Calculated properties

* dried amorphous SiO2, with strained, exposed Si and 1.4 free OH per nm², band of the O-H stretch of OH bonded to Si (one mode per cell) at the reacting site before the step O-H* + HfCl4 → O-HfCl3* + HCl, 1.5 nm² cell: DFT-PBEsol (remark: not checked against measurements; one small patch, and a learned potential made the glass) infrared intensity (per cell, field normal to the surface) 6.5 km/mol
* (2×1)-reconstructed Si(100) surface with each dimer atom capped by a single H, band of the C-H stretch of CH bonded to two C and Ru (5 modes per cell) at the reacting site after the step Si-H* + RuCp2 → Si-Ru(C5H5)* + CpH, 1.2 nm² cell: rev-vdW-DF2 (remark: not checked against measurements; the product may have lower forms) infrared intensity (per cell, field normal to the surface) 0.3 km/mol
* adsorbate-free β-Si3N4(0001) surface, band of the skeletal bend at N bonded to two C and Hf (mixed with the skeletal bend at Hf bonded to four N and Si; one mode per cell) at the reacting site after the step Hf(NEtMe)4 → Hf(NEtMe)3* + NEtMe*, 1.5 nm² cell: DFT-PBEsol (remark: not checked against measurements; the product may have lower forms) infrared intensity (per cell, field normal to the surface) 0.1 km/mol